gaseous Ir(iPr-amd), name: (N,N'-diisopropylacetamidinato)iridium / binary-encounter-Bethe (BEB) theory on Hartree-Fock orbitals with an ωB97M-V threshold (remark: not checked against measurements; Hartree-Fock's electronic state may differ from DFT's) / peak total electron-impact ionization cross section: 33.0 Å² / electron energy at the peak of the ionization cross section: 73 eV
layer of adsorbed (CH3)3CN on Si-terminated hexagonal MoSi2(10-11), A = 1.78 nm² / RPBE//rev-vdW-DF2 (remark: not checked against measurements; the surface itself rearranges; at best metastable in rev-vdW-DF2; may be far too high, as forms that rebuild the surface were set aside) / mean formation energy per adsorbate (5.1 per nm², against CH4(g), NH3(g) and H2(g)): 5.69 eV